Compound	Symmetry	System	Theory	Remark	Result
the gas-phase reaction Rh(hfac)3 + H2 → RhH(hfac)2 + Hhfac	-	hfac: hexafluoroacetylacetonato	PBE0-D3(BJ)	not checked against measurements	reaction enthalpy at 298 K 54.4 kJ/mol; ΔrS(298 K, 1 bar) 104 J/(mol K)
gas-phase reaction WOCl₃⁻ → WCl₃⁻ + O	-	-	ωB97M-V//ωB97X-D3(BJ)	not checked against measurements	energy of dissociation at 0 K 7.54 eV
barium titanium oxide (BaTiO₃)	#99	tetragonal perovskite structure, in shear on (010) along [100], other stresses relaxed	DFT-PBEsol	in r2SCAN the structure is unstable, or nearly so, even before it's strained	true (Cauchy) shear stress when sheared by 21% 24.8 GPa; true (Cauchy) shear stress when sheared by 24.5% 26.7 GPa; true (Cauchy) shear stress when sheared by 25.4% 26.5 GPa; true (Cauchy) shear stress when sheared by 25.8% 17.8 GPa; true (Cauchy) shear stress when sheared by 26.2% 17.8 GPa; true (Cauchy) shear stress when sheared by 28% 17.4 GPa
O-vacancy defect in an a-In-Zn-O film composition of In:Zn = 1:1 (atomic)	-	simulation cell of 162 atoms, sample ID 2	HSE06 + transition-state theory with r²SCAN prefactors	a learned potential made the glass; not checked against measurements	log10 D (cm²/s) at 100 °C, q = +2 -20.3; log10 D (cm²/s) at 200 °C, q = +2 -16.6; log10 D (cm²/s) at 300 °C, q = +2 -14.2; log10 D (cm²/s) at 400 °C, q = +2 -12.4
calcium difluoride (CaF₂)	#225	Na on the Ca site (Na_Ca), charge-state-specific ground-state geometry	DD-r²SCAN	not checked against measurements	ε(0/+1) − Ev 2.71 eV; pressure coefficient of ε(+1/0) − EV -14 meV/GPa; pressure coefficient of EC − ε(+1/0) 85 meV/GPa
ruthenium monosilicide (RuSi)	#221	Cl in an interstitial position (Clᵢ), most stable position, Cl coordination: 2 Si + 4 Ru	DFT-r2SCAN	-	net Bader charge of chlorine -1.05 e; chlorine atomic volume V from Bader partitioning 13.6 Å^3
bare Cu(111) surface	-	trimethoxy(phenyl)silane adsorbed, 1.48 nm² supercell, gas pressure 10 Pa	transition-state theory on optB88-vdW//r²SCAN+rVV10	not checked against measurements	log10 θ_mol,eq (fractional, non-reactive) at 250 °C -6.9
amorphous gallium zinc oxide with an atomic Ga:Zn ratio of 5:1	-	O atom (bonded to 3 Ga at 1.86 to 1.92 Å) (the 3rd highest in coupling of 3 such), pristine, quenched model 2	r²SCAN with semicore states	such values missed their lab check; a learned potential made the glass	¹⁷O NMR quadrupolar coupling parameter C_Q 5.04 MHz
iPrOH adsorbed on a free monolayer of MoS2	-	molecular adsorbate, areal density 0.72 nm⁻²	RPBE-D3//r²SCAN+rVV10	not checked against measurements	adsorption energy, defined as E(adsorbate/surface) − E(surface) − E(free adsorbate) -0.35 eV
rutile TiO₂ supercell (16 formula units) with 1 Sr substituting for Ti and 2 F for O	-	most stable of the configurations tested, unstressed P1 structure, axes as in ideal rutile with a ≤ b	PBEsol on r²SCAN+rVV10 geometries	this method missed its lab check; the rutile cell can't hold a distortion that may lower it	ε∞ along a 6.47; high-frequency dielectric constant along b 6.43; optical dielectric constant along the c axis 7.55
amorphous InGaZnO₄ with an unpassivated surface	-	etch step *In + *OH + HF(g) → *In-F + H2O(g) (HF turning OH into H2O, with its F going to In; once the site has reacted with 1 HF), 1.16 nm² surface cell	HSE06-D3(BJ)//r²SCAN+rVV10	not checked against measurements; one patch of a glass that a learned potential made	intrinsic barrier from the adsorbed state 0.24 eV; TS energy relative to separated reactants -0.15 eV; transition-state energy relative to the adsorbed products 0.17 eV; overall barrier including desorption (largest rise from any state to a later one) 0.40 eV
silanol-terminated alpha-cristobalite SiO₂ (101) surface, 4.9 OH nm⁻², all single silanols	-	etch step (*O)2(*S)SiF + HCl(g) → (*O)(*S)SiClF + *OH (HCl breaking the Si-O back bond; S in place of one of the site's O neighbours), 1.63 nm² surface cell	RPBE//r²SCAN+rVV10	r2SCAN+rVV10 missed its lab check on barriers	intrinsic barrier from the adsorbed state 1.53 eV; TS energy relative to separated reactants 1.49 eV; transition-state energy relative to the final state, ETS − EFS 0.33 eV